Simulation summary

[PBEsol on rescaled r2SCAN geometries] single Cl atom inserted into amorphous Ta4N, in one cell, at the highest saddle of the easiest endless path, with nearby atoms Ta 2.26, Ta 2.26, Ta 2.40, Ta 2.44 Å away, without zero-point energy (remark: not checked against measurements; a most stable site has a host atom moved to another place, and a lower one may have been missed; for H in metallic glasses such barriers are mostly above the measured ones; a learned potential made the glass): diffusivity activation energy (E_a) = 2.36 eV
[RPBE on rescaled r2SCAN geometries] single Ar atom inserted into amorphous Ta2N, in one cell, at the highest saddle of the easiest endless path, with nearby atoms Ta 2.42, Ta 2.44, Ta 2.51, N 2.58, N 2.59, N 2.61, Ta 2.72, Ta 3.01, Ta 3.01 Å away, without zero-point energy (remark: not checked against measurements; a most stable site has a host atom moved to another place, and a lower one may have been missed; for H in metallic glasses such barriers are mostly above the measured ones; a learned potential made the glass): diffusivity activation energy (E_a) = 4.47 eV
[PBEsol on rescaled r2SCAN geometries] an extra B atom in amorphous Ti37Al27C36, mean over cells, without zero-point energy (remark: not checked against measurements; a most stable site has a host atom moved to another place, and a lower one may have been missed; for H in metallic glasses such barriers are mostly above the measured ones; a learned potential made the glass): diffusivity activation energy (E_a) = 2.44 eV
[RPBE on rescaled r2SCAN geometries] single O atom inserted into amorphous Ta50Si20N30, in one cell, at the highest saddle of the easiest endless path, with nearby atoms Si 1.75, Ta 2.05, Ta 2.19, Ta 2.21 Å away, without zero-point energy (remark: not checked against measurements; a most stable site has a host atom moved to another place, and a lower one may have been missed; for H in metallic glasses such barriers are mostly above the measured ones; a learned potential made the glass): diffusivity activation energy (E_a) = 2.62 eV
[r2SCAN] single Cl atom inserted into amorphous Ti37Al27C36, mean over cells, without zero-point energy (remark: not checked against measurements; a site's energy may be too low, if the glass itself settled; a most stable site has a host atom moved to another place, and a lower one may have been missed; the glass itself settled at a site, which makes this unsure; for H in metallic glasses such barriers are mostly above the measured ones; a learned potential made the glass): diffusivity activation energy (E_a) = 2.69 eV
[RPBE on rescaled r2SCAN geometries] single F atom inserted into amorphous TiN, mean over cells, without zero-point energy (remark: not checked against measurements; the glass itself settled at a site, which makes this unsure; a most stable site has a host atom moved to another place, and a lower one may have been missed; a cell of the glass isn't fully settled; the settled glass's own saddles weren't calculated, which makes the barrier unsure; for H in metallic glasses such barriers are mostly above the measured ones; a learned potential made the glass): diffusivity activation energy (E_a) = 3.29 eV